DFT results

According to r2SCAN, SrCoN (P42/mmc) has a magnetic moment per atom of 0.00 Bohr magnetons per atom.
According to PBEsol, eta-carbide Mo4Co2C (remark: the magnetic order is undecided) has a magnetic moment per atom of 0.07 Bohr magnetons per atom.
At the r2SCAN level, LiAgO2 (P21/c) shows a magnetic moment per atom of 0.00 Bohr magnetons per atom.
At the r²SCAN+rVV10 level, Cd4MnTe5 (I-4) shows a magnetic moment per atom of 0.00 Bohr magnetons per atom.
At the r²SCAN+rVV10 level, CaFe5As3 (P21/m) shows a magnetic moment per atom of 0.40 Bohr magnetons per atom.
At the r2SCAN level, ScB3O6 (C2) shows a magnetic moment per atom of 0.00 Bohr magnetons per atom.
At the r2SCAN level, BaCu3O4 (Cmmm) (remark: the magnetic order is undecided) shows a magnetic moment per atom of 0.12 Bohr magnetons per atom.
At the HSE06 level, Fe2(SeO3)3 (P63/m) shows a magnetic moment per atom of 0.00 Bohr magnetons per atom.
According to r2SCAN, Sc3MnNi8 (R3m) has a magnetic moment per atom of 0.45 Bohr magnetons per atom.
According to r²SCAN+rVV10, YAlTeO6 (P-31c) has a magnetic moment per atom of 0.00 Bohr magnetons per atom.
At the r2SCAN level, Ti5Ga3 (P63/mcm) shows a magnetic moment per atom of 0.22 Bohr magnetons per atom.
According to r²SCAN+rVV10, HgCdO2 (C2/m) has a magnetic moment per atom of 0.00 Bohr magnetons per atom.
At the HSE06 level, zinc blende CdS (F-43m) shows a magnetic moment per atom of 0.00 Bohr magnetons per atom.
According to r2SCAN, Ti6CN (P-31c) has a magnetic moment per atom of 0.00 Bohr magnetons per atom.
According to r²SCAN+U, KCuO2 (Cmcm) has a magnetic moment per atom of 0.00 Bohr magnetons per atom.
According to r2SCAN, LiCaAs (Pnma) has a magnetic moment per atom of 0.00 Bohr magnetons per atom.
At the r²SCAN+rVV10 level, MgHgCd2S4 (I-42m) shows a magnetic moment per atom of 0.00 Bohr magnetons per atom.
According to r²SCAN+rVV10, Bi2InSe4I (C2/m) has a magnetic moment per atom of 0.00 Bohr magnetons per atom.
At the PBEsol level, BaCr2As2 (I4/mmm) shows a magnetic moment per atom of 0.00 Bohr magnetons per atom.
According to r2SCAN, InSbO4·H2O (P-1) has a magnetic moment per atom of 0.00 Bohr magnetons per atom.
According to r2SCAN, L10 CrPt (P4/mmm) has a magnetic moment per atom of 0.00 Bohr magnetons per atom.
At the r²SCANh level, wurtzite-derived Mg2SbN3 shows a magnetic moment per atom of 0.00 Bohr magnetons per atom.
According to r²SCAN+rVV10, MnNbOF5·4H2O (P21) has a magnetic moment per atom of 0.00 Bohr magnetons per atom.
According to r2SCAN, B2 KBr has a magnetic moment per atom of 0.00 Bohr magnetons per atom.